Computed values

Calculations on rhombohedral Cu₃Mg₁₆O₁₉ [R3̄] with r²SCAN+U yield a magnetic moment of 0.00 μB/atom.